Simulation summary

gamma-MoC (P-6m2) (+0.75% biaxial strain in the (0001) plane) was studied in HISS, where its density of states within about 0.2 eV of the Fermi level equals 0.146 states/eV per atom.

orthorhombic Pt2B (Pnnm, #58) was studied in SCAN, where its density of states within about 0.2 eV of the Fermi level equals 0.245 states/eV per atom.

Within DFT-LDA, orthorhombic YAlC (Cmcm, #63) is found to have a density of states within about 0.2 eV of the Fermi level of 0.142 states/eV per atom.

Within r²SCAN, monoclinic Zr2FeSi2 (C2/m, #12) (uniaxial strain ∥ [001]: -1%) is found to have a density of states within about 0.2 eV of the Fermi level of 0.470 states/eV per atom, an energy relative to the unstrained cell of 1.218 meV/atom and a uniaxial stress, positive in tension of -2.562 GPa.

orthorhombic W3SeS (Cmcm, #63) (same cell size and shape as Nb3SeS) was studied in DFT-LDA (remark: doubtful), where its density of states within about 0.2 eV of the Fermi level equals 0.920 states/eV per atom.

MgZrPd2 (Fm-3m) was studied in HSE, where its density of states within about 0.2 eV of the Fermi level equals 0.487 states/eV per atom, its mean Fermi velocity equals 6.770 10⁵ m/s, its shear modulus (Hill average) equals 38.95 GPa, its Young's modulus (Hill average) equals 106.2 GPa, its elastic constant C11 equals 166.6 GPa and its elastic constant C12 equals 110.2 GPa.

Within HSE, cubic Bi6In2N (Fm-3m, #225) (remark: doubtful) is found to have a density of states within about 0.2 eV of the Fermi level of 0.452 states/eV per atom.

tetragonal Au5Al (P4/mmm, #123) (under biaxial strain of +1.6% in the (001) plane, other dimensions fixed) was studied in HSE (remark: doubtful: it relaxed to a cell whose proportions differ from the given one's by over 8%), where its density of states within about 0.2 eV of the Fermi level equals 0.241 states/eV per atom, its energy relative to the unstrained cell equals 7.283 meV/atom and its mean in-plane stress, positive in tension equals 4.183 GPa.

Na2Hg2CaBi2 (R-3m) (+2% biaxial strain in the (0001) plane) was studied in HSE, where its density of states within about 0.2 eV of the Fermi level equals 0.283 states/eV per atom and its mean in-plane stress, positive in tension equals 1.328 GPa.

Within vdW-DF-cx, monoclinic In2Cu3SnSb3 (Cm, #8) (uniaxial strain ∥ [010]: +3%) (remark: doubtful) is found to have a density of states within about 0.2 eV of the Fermi level of 0.449 states/eV per atom.

B2 IrAl (Pm-3m, #221) (uniaxial strain ∥ [001]: -0.75%) was studied in OFR2 (remark: doubtful: the average over energy may be far from the value at the Fermi level itself, and can even change the other way), where its density of states within about 0.2 eV of the Fermi level equals 0.324 states/eV per atom.

Within r²SCAN, Al5SiS4 (I4/m) is found to have a density of states within about 0.2 eV of the Fermi level of 0.235 states/eV per atom.